1. α-cristobalite SiO2(101) with 4.9 single silanols per nm², band of the antisymmetric deformation of CH3 bonded to N (4 modes per cell) at the reacting site after the step O-HfCl3* + Me2NNH2 → O-HfCl2(NHNMe2)* + HCl (earlier: HfCl4 binds at O-H and loses Cl as HCl), 1.6 nm² cell: DFT (PBEsol) (remark: such values missed their lab check in r2SCAN+rVV10; the product may have lower forms) harmonic vibrational frequency (intensity-weighted average) 1420 cm^-1
2. Ge(110):H (1 ML H on the top Ge atoms) after adsorption of 0.7 O per nm², A = 1.36 nm² per surface cell: r2SCAN+rVV10 broken back-bond count per simulation cell 0